Calculated properties

Zn2SSe [P3m1] (+2% biaxial strain in the (0001) plane) was studied in PBEsol, where its lattice strain Δd/d0 of the (0001) planes equals -1.162 %.